DFT results

Formula; Case; Method; Remark; Result
gas-phase reaction Hf(NEt2)(OMe)3 → HfH(OMe)3 + EtN=CHMe; -; CCSD(T)//PBE0-D3(BJ); not checked against measurements; enthalpy change of the reaction at 298 K 168.8 kJ mol⁻¹
gas-phase reaction cyclo[CH2CH2CH2CHCH] → cyclo[CH2CH2CHCHCH] + H; -; r²SCAN+rVV10//PBE0-D3(BJ); not checked against measurements; molar reaction enthalpy at 298 K 321.5 kJ mol⁻¹
ligand exchange between RuCl4 and SiH3N(CH3)2 to give Ru(N(CH3)2)Cl3 and SiH3Cl in the gas phase; -; PBE0-D3(BJ)//ωB97X-D3(BJ); "not checked against measurements; a ground state's spin is unsure"; ΔH of reaction at 298 K -84.5 kJ mol⁻¹
gas-phase reaction MoOF4 + cyclo[OSiH2OSiH2] → MoO(OSiH2OSiH2F)F3; "second reactant: a molecular model of a siloxane ring of two Si; surface modeled: silica"; PW6B95-D3(BJ)//ωB97X-D3(BJ); "not checked against measurements; the new group bends back onto the metal, which a surface may not allow"; ΔH of reaction at 298 K -184.2 kJ mol⁻¹